## cubic Hf3N4 (I-43d), +3% uniaxial strain along [110], other dimensions held
HISS results
theoretical band gap: 2.44 eV
observed: unstrained Hf3N4 (cubic Th3P4 type, I-43d): band gap 1.8 eV (nearly direct; spectroscopy combined with theory, soft X-ray spectroscopy)

## YCd2AsO6 (R3)
r2SCAN results
volume: 12.1 Å³ per atom

## MgLiSeCl (R3m, no. 160)
RPA@r²SCAN results
formation energy: -1.75 eV per atom

## ZnTi4C2P (P-6m2, no. 187)
PBEsol results
density of states within about 0.2 eV of the Fermi level: 0.671 states/eV per atom
shear modulus (Hill average): 76.81 GPa
Young's modulus (Hill average): 197.1 GPa
elastic constant C11: 264.4 GPa
elastic constant C12: 100.9 GPa
elastic constant C13: 93.53 GPa

## Ta2SrO6 (C2/m, no. 12), sheared by +2.4% between the [100] and [010] axes
Hartree-Fock results
energy relative to the unstrained cell: 1.529 meV/atom
shear stress: 1.354 GPa

## Al2Ga5P3Sb4 (R3m, no. 160), (0001) biaxial strain, ε = +3%
PET-OMAD-S (machine-learned potential) results
volume: 25.9 Å³ per atom

## Mg2HgCd2S5 (R3m, no. 160)
GAM results
mean electron effective mass: 0.19 electron masses

## InAl5N4As2 (R3), +2.4% biaxial strain in the (0001) plane
PBEsol results
remark: without LO-TO splitting
highest zone-center phonon frequency: 746 cm⁻¹

## Cu3Nb (P4/nmm, no. 129)
PBEsol results
remark: doubtful
density of states within about 0.2 eV of the Fermi level: 0.502 states/eV per atom

## Mg2BaCs2S4 (C2/m, no. 12)
LDA results
volume: 29.2 Å³ per atom

## Zn3S2Se (Pmn2_1, no. 31)
LDA results
formation energy: -0.85 eV per atom

## MnCo2Ge (Fm-3m), -4.5% biaxial strain in the (001) plane
r²SCAN+SOC results
density of states within about 0.2 eV of the Fermi level: 0.311 states/eV per atom
largest spin moment on one atom: 3.197 μB
largest orbital moment on one atom, in size: 0.019 μB
observed: unstrained MnCo2Ge (Fm-3m): ordered moment 3.61 μB (for Mn, spin moment, neutron scattering)

## YSF (Pnma, no. 62)
r²SCAN+D3(BJ) results
remark: without LO-TO splitting
highest zone-center phonon frequency: 471 cm⁻¹

## NiAs-type ScTe (P63/mmc), +2% uniaxial strain along [1-100]
HSE06 results
theoretical band gap: 0.00 eV

## CsBr2 (C2/m, no. 12)
r2SCAN results
remark: without LO-TO splitting
highest zone-center phonon frequency: 217 cm⁻¹

## Mg2Au3Sb (P-3m1)
HSE06 results
formation energy: -0.35 eV per atom

## La3NOSe2 (C2/m)
r²SCAN+D3(BJ)-ATM results
hole mass (harmonic mean over directions): 1.417 m_e

## Zr2HfSiO8 (P-42m, no. 111)
MACE-MPA-0 (machine-learned potential) results
lowest optical phonon at the zone centre (negative if imaginary): 79.04 cm⁻¹

## WAl6O12 (R-3, no. 148)
PBEsol results
bulk modulus: 228 GPa

## K6OTe2 (Fm-3m, no. 225)
r2SCAN results
mean electronic relative permittivity: 3.785
long-wavelength refractive index (mean over directions): 1.946
birefringence (extraordinary less ordinary index): 0.000

## Y3Ga2InN6 (C2/m)
r²SCAN+D3(BJ)-ATM results
volume: 12.8 Å³ per atom

## Zn3Cd2O5 (Cm, no. 8)
HSE06 results
theoretical band gap: 1.63 eV
observed: Cd0.4Zn0.6O (alloy, wurtzite, P63mc): optical gap 2.95 eV (direct, electrodeposited polycrystalline film, optical transmission)

## ThAg2Rb2O4 (C2/m, no. 12)
r2SCAN results
volume: 19.5 Å³ per atom

## D03 GaFe3, sheared by +2.25% between the [001] and [110] axes
TM results
net magnetic moment: 1.69 μB per atom

## InAgAu (F-43m, no. 216)
BEEF-vdW results
remark: without LO-TO splitting
highest zone-center phonon frequency: 115 cm⁻¹

## Be2Mg2STe3 (Pmm2)
BLYP+D4 results
volume: 24.6 Å³ per atom

## Al4As3Sb (Pmm2), +0.5% biaxial strain in the (001) plane
PBEsol results
energy relative to the unstrained cell: 0.354 meV/atom
mean in-plane stress, positive in tension: 0.486 GPa

## CsKPbF6 (P3m1), -3% biaxial strain in the (0001) plane
PBEsol results
remark: without LO-TO splitting
highest zone-center phonon frequency: 496 cm⁻¹

## V6Pb2BaO18 (C2, no. 5), sheared by +4.5% between the [001] and [010] axes
PET-OMAD-S+D3(BJ) (machine-learned potential) results
remark: without LO-TO splitting
highest zone-center phonon frequency: 963 cm⁻¹

## Zn2PdTi (F-43m, no. 216)
LAK results
theoretical band gap: 0.00 eV

## Ba4AsBr4Cl (Immm, no. 71)
PET-OMat-S (machine-learned potential) results
transverse speed of sound in a polycrystal: 1.584 km/s
elastic Debye temperature: 152.4 K

## GaPt2Hf (P6_3/mmc, no. 194)
LDA results
density of states within about 0.2 eV of the Fermi level: 0.436 states/eV per atom